## gas-phase reaction Ru(cymene) + Si(OH)(NH2)3 → RuH(OSi(NH2)3)(cymene), second reactant: a molecular model of a silanol on nitride; surface modeled: silicon nitride; cymene: p-cymene
PBE0-D3(BJ)//ωB97X-D3(BJ) (ωB97X-V for some structures) results
remark: not checked against measurements
reaction enthalpy ΔHr (298 K): -162.6 kJ mol⁻¹

## gas-phase abstraction Ir(MeCp)(cod) + H → Ir(cyclo[CH2CH2CHCHCH2CHCHCH])(MeCp) + H2, cod: 1,5-cyclooctadiene
ωB97M-V//ωB97X-D3(BJ) results
remark: this method missed its lab check on transition metals' reaction enthalpies
reaction enthalpy ΔHr (298 K): -46.8 kJ mol⁻¹
ΔrG(100 °C, 1 bar): -57.2 kJ mol⁻¹
ΔrG(200 °C, 1 bar): -60.3 kJ mol⁻¹
ΔrG(300 °C, 1 bar): -63.5 kJ mol⁻¹
ΔrG(400 °C, 1 bar): -66.7 kJ mol⁻¹

## the gas-phase oxidative addition CuCl + SiH4 → CuH(SiH3)Cl
PW6B95-D3(BJ)//ωB97X-D3(BJ) results
remark: the same calculation in ωB97M-V missed its lab check on transition metals' reaction enthalpies; a species has a lower, rearranged form; a species is a high-lying triplet, not what would really form
reaction enthalpy ΔHr (298 K): 191.3 kJ mol⁻¹

## vapor-phase conversion of CuCl into Cu(SiH2Cl)Cl2 via SiH2Cl2 oxidative addition
r2SCAN-D4//ωB97X-D3(BJ) results
remark: the same calculation in ωB97M-V missed its lab check on transition metals' reaction enthalpies; a species has a lower, rearranged form; a species is a high-lying triplet, not what would really form
reaction enthalpy ΔHr (298 K): 120.4 kJ mol⁻¹

## the gas-phase abstraction CuCl + CH3 → Cu + CH3Cl
PW6B95-D3(BJ)//ωB97X-D3(BJ) results
remark: the same calculation in ωB97M-V missed its lab check on transition metals' reaction enthalpies
reaction enthalpy ΔHr (298 K): 0.8 kJ mol⁻¹

## gas-phase reaction AlCpI2 → AlI2 + Cp
r2SCAN+rVV10//PBE0-D3(BJ) results
remark: not checked against measurements
heat of reaction, ΔH, at 298 K: 303.9 kJ mol⁻¹

## the gas-phase reaction Rh(allyl)3 + H2 → Rh(allyl)2H + propene
ωB97M(2)//PBE0-D3(BJ) results
remark: not checked against measurements
ΔrH(298 K): 33.8 kJ mol⁻¹

## gas-phase ligand exchange Mo(CH2CHCH2)Cp(CO)2 + Si2H6 → MoHCp(CO)2 + CH2CHCH2SiH2SiH3
r2SCAN-D4//ωB97X-D3(BJ) results
remark: not checked against measurements
reaction enthalpy ΔHr (298 K): 154.1 kJ mol⁻¹